First-principles data

Crystal & Space group & Case & Theory & Remark & Result \\
\hline
bare (1-102)-oriented α-Al2O3 substrate & - & ordered monolayer of the sulfonic acid C12H26O3S (R-SO3H → RSO3* + H*, R = dodecyl, H* on a surface anion), 2.74 × 10¹⁴ molecules/cm², 2 per cell & BEEF-vdW on rev-vdW-DF2 geometries & this kind of calculation missed its lab check; such changes were mostly too negative & work function change upon coating (vacuum level shift, no band bending) -0.66 eV \\
wurtzite AlN & P63mc & Si on Al's site next to Y on Al's site, charge 0, spin 1/2, about C1 symmetry, nucleus: Al with 4 N at 1.87 to 1.90 Å, 3.13 Å from the atom with the most spin & HSE06 & the isotropic part lacks core polarization & aluminum-27 A-tensor principal value closest to zero 31.8 MHz; principal ²⁷Al hyperfine coupling of second-largest magnitude 32.2 MHz; largest-magnitude principal value of the ²⁷Al hyperfine tensor 37.5 MHz \\
Pd2Si & P-62m, #189 & diffusion of interstitial Cl, fastest direction, weakly anisotropic, Cl kicking out Pd, p_Cl2 = 1 bar, dilute-solution limit without compound formation & r2SCAN + harmonic transition-state theory & not checked against measurements; the whole cell distorts at a saddle, so it may depend much on the cell's size; the small cell strains the saddle, raising its energy; the barrier within one plane is at rougher settings; one hop wasn't confirmed by a DFT saddle, so a barrier may be higher; a lower path may have been missed & log₁₀ of the permeability Φ (atoms m⁻¹ s⁻¹) at 100 °C -40.3; log₁₀ of the permeability Φ (atoms m⁻¹ s⁻¹) at 400 °C -14.5; log₁₀ of the permeability Φ (atoms m⁻¹ s⁻¹) at 800 °C -2.2 \\
MgO & - & Al–Ti defect pair (Al_{Mg}–Ti_{Mg}), charge 0, spin 3/2, about C2v symmetry, nucleus: Ti with 6 O at 2.23 to 2.24 Å, part of the defect and with the most spin & r2SCAN on HSE06 geometries & not checked against measurements; the sign means little, as η is near 1 & ⁴⁷Ti quadrupolar coupling constant -15.3 MHz \\
bare CoSi2(111) slab whose topmost trilayer is Si–Co–Si & - & surface Co atom (bonded to 7 Si, and to Cl of the adsorbate; 0.4 Å below the adsorbate-free surface's top heavy atom) beside intact adsorbed WOCl4, 0.91 nm⁻² coverage & PBEsol ΔSCF on r2SCAN+rVV10 geometries & its lab check passed, but had no case like this; partly dissociated, with a bond stretched by over 18%; at best metastable, as a reacted form is lower & ΔEB(Co 2p3/2) relative to the substrate line -0.26 eV \\
NbAl3 & I4/mmm & Ir on Al's site, the lowest of the inequivalent sites, rich limits set by the pure elements or spontaneous vacancies, ignoring other compounds & optB86b-vdW on r2SCAN geometries & not checked against measurements & Ir impurity formation energy in the Nb-rich limit, referenced to bulk Ir -0.42 eV; Ir impurity formation energy in the Al-rich limit, referenced to bulk Ir 0.14 eV \\
uncovered (111) face of rhodium & - & band of the antisymmetric Rh-N stretch of NH bonded to N and two Rh (one mode per cell) at the reacting site after the step N2H4 → NHNH2* + H* (N2H4 dissociates at a bond to H), cell area 1.0 nm² & PBEsol & not checked against measurements; the product may have lower forms & IR intensity per cell from the dynamic dipole normal to the surface 0.0 km/mol \\
zinc-blende ZnS & - & substitutional Sc impurity at the Zn site (Sc_{Zn}), charge +1, atom: Zn with 4 S at 2.31 to 2.38 Å, 3.9 Å from the defect & r2SCAN ΔSCF & such values missed their lab check, which had only other elements & Zn 2p XPS chemical shift relative to the defect-free host 0.43 eV; Zn 2p initial-state CLS vs. defect-free bulk 0.45 eV; final-state contribution to the Zn 2p core-level shift relative to the perfect crystal -0.02 eV \\
amorphous In-Zn oxide (In:Zn = 1:2) & - & Zn atom (bonded to 4 O; to 5 O without the defect; 3.97 Å from the defect) at interstitial H (charge -1; as H on metal; nearest metals In at 1.8 Å, Zn at 1.9 Å, Zn at 2.1 Å, In at 2.9 Å and In at 2.9 Å) & r²SCAN & such values missed their lab check; a learned potential made the glass; usually not the lowest form at this charge & ⁶⁷Zn quadrupole coupling C_Q (eQV_zz/h) -21.7 MHz; ηQ 0.46 \\
uncovered (110) face of molybdenum & - & band of the rock of CH3 bonded to C (mixed with the C-C stretch of CH3 bonded to C; wag of CH2 bonded to C and three Mo; the 3rd highest in wavenumber of 5 such; one mode per cell) at the reacting site after the step ZnEt2 → ZnEt* + Et*, cell area 1.1 nm² & PBEsol & not checked against measurements; the product may have lower forms & IR intensity per cell from the dynamic dipole normal to the surface 0.1 km/mol \\
adsorbed SiH2I on CoSi(100) (mixed Co/Si termination, Cl precoverage 8.5 nm⁻²) & - & surface cell area 1.17 nm² & RPBE//rev-vdW-DF2 & the same calculation in rev-vdW-DF2 missed its lab check on clean surfaces; the surface itself rearranges; the layer rearranges into a higher form than its reference, and a lower one may exist & formation energy relative to SiH4(g), HI(g) and H2(g) 0.89 eV; shift in adsorption energy vs. the clean surface (positive if weaker) 2.67 eV \\
rhombohedral Bi2Se3 & R-3m, #166 & Pd interstitial (Pd_{i}) & DD-RSH-CAM & a lower state may be missing; spin-orbit coupling matters here, and is left out; less sure for a partly filled d or f shell; this method missed its lab check & E(+/0) - E_VBM 0.56 eV; E_CBM - E(+/0) 0.18 eV \\
gaseous BMeF2 & - & name: difluoro(methyl)borane & G0W0@ωB97X-D3(BJ)//ωB97X-D3(BJ) & - & BE of occupied level 7 (levels counted from the highest, degeneracies grouped) 18.7 eV; BE of occupied level 8 (levels counted from the highest, degeneracies grouped) 20.0 eV \\
the reaction CH3CH2I* → C2H5* + I* on Ru(0001) precovered with 0.6 cymene per nm² & - & 1.59 nm² cell, cymene: p-cymene & harmonic transition-state theory on optB88-vdW//rev-vdW-DF2 & the same calculation in rev-vdW-DF2 missed its lab check on clean surfaces' barriers & log10 k_fwd (s⁻¹) at 200 °C 8.9; log10 k_fwd (s⁻¹) at 300 °C 9.6; log10 k_fwd (s⁻¹) at 400 °C 10.1; log10 kb (s⁻¹ per site, unit coverages) at 300 °C -2.6 \\
HfO2 on Si(001) & - & O atom (bonded to 4 Hf at 2.05 to 2.30 Å; 2.5 Å from the defect's centre; 3.4 Å into the amorphous HfO2 from the interface) at an O vacancy (charge +2; 2.7 Å into the amorphous HfO2 from the interface) in a stack & HSE06 ΔSCF & atoms' shifts narrowly missed their lab check; one small model of the interface; includes a wider rearrangement of the stack; atoms move off their sites & change in the same atom's O 1s binding energy on introducing the defect 0.76 eV \\
amorphous In-Ga-Zn-O (In:Ga:Zn = 1:1:2) & - & Ga atom (bonded to 4 O; 3.18 Å from the defect) at interstitial H (charge +1; as a hydroxyl; nearest metals Zn at 2.3 Å, Zn at 2.4 Å, Ga at 2.8 Å, Zn at 3.1 Å and Ga at 3.2 Å) & r²SCAN & not checked against measurements; a learned potential made the glass; without the cell's charged background, about 0.2 eV higher per unit of positive charge; with the core hole its sign may differ & ΔEB(Ga 1s, initial state) with respect to the pristine-film Ga average -0.12 eV; Ga 1s binding energy shift in the initial-state approximation, relative to the same atom without the defect -0.12 eV \\